r²SCAN predicts that La2ScIn (space group P4/mmm) has a NN La–La separation of 3.41 Å and a nearest-neighbour bond length d(Sc–In) of 3.41 Å.
r²SCAN predicts that CaZr₄Ru₅ (space group No. 123) has a nearest-neighbour bond length d(Zr–Ru) of 2.70 Å and a nearest-neighbour bond length d(Ca–Ru) of 3.06 Å.
HSE06 predicts that SrCaMnS₃ (space group No. 62) has a calculated E_g (direct) of 3.08 eV.
r²SCAN shifted to the HSE06 gap predicts that AgCrSe₂ (silver chromium diselenide) (space group No. 164) has a calculated blueshift of the absorption onset from the bandgap of 0.42 eV, an energy at which direct absorption first reaches 10 per micrometre of 1.28 eV, an optical absorption coefficient for vertical transitions at a wavelength of 589 nm of 23 per μm and an ideal solar cell efficiency for a 0.5 μm thick absorber with direct absorption only of 13.9 %.
r²SCAN predicts that Sr₂YSnO₆ (space group No. 14) has a Sr 4d PDOS at E_F (states/eV/Sr atom) of 0.056, an Y 4d PDOS at E_F (states/eV/Y atom) of 0.029, a Sn 5s PDOS at E_F (states/eV/Sn atom) of 0.001, a Sn 5p PDOS at E_F (states/eV/Sn atom) of 0.006 and an O 2p PDOS at E_F (states/eV/O atom) of 0.85.
r²SCAN predicts that TaPtAl (space group F-43m) has an E_above_hull of 26 meV/atom, a cohesive energy of 6.52 eV per atom, a density ρ of 12.18 g/cm³ and an E_form (SOC) of -0.798 eV per atom.
r²SCAN+rVV10 gives RbAgAu₂S₂ (space group No. 12) an elastic modulus c11 of 55.1 GPa, an elastic modulus c12 of 18.1 GPa, an elastic modulus c13 of 14.7 GPa, an elastic modulus c22 of 29.4 GPa, an elastic modulus c23 of 15.5 GPa and an elastic modulus c33 of 19.4 GPa.
r²SCAN+U gives KFeGaF6 (space group C2/c) an electron effective mass along b of 0.57 m_0, an electron effective mass along [100] of 0.58 m_0 and an electron effective mass m_e* along the c direction of 0.68 m_0.
r²SCAN gives Ti2Mn3Ga (space group P63/mmc) a formation energy from the elements of -0.23 eV per atom.
r²SCAN gives MgV₄GaC₂ (space group No. 187) a plasma energy ħω_p of 2.70 eV, an RMS Fermi velocity of 2.61 ×10⁵ m/s, a ρ_0λ product of 20.0 ×10⁻¹⁶ Ω m², a minimum plasma energy ħω_p of 1.35 eV, a largest principal plasma frequency of 3.17 eV and an electrical resistivity times electron mean free path (ρ·λ) for transport along the best axis of 15.0 ×10⁻¹⁶ Ω m².
r²SCAN gives Hf₄Co₇Ge₆ (space group No. 229) a ⟨q_Bader⟩(Hf) of 1.69 e, a ⟨q_Bader⟩(Co) of -0.44 e and a ⟨q_Bader⟩(Ge) of -0.61 e.
r²SCAN gives Sm-type thulium a CIE 1976 lightness of 78, a CIE 1976 a* coordinate of 2, a CIELAB yellow-blue coordinate b* of 0.00 and a CIELAB chroma of 2.